Calculated properties

Calculations on FeBaTeO₆ [C2] with r2SCAN yield a bulk modulus of 95 GPa.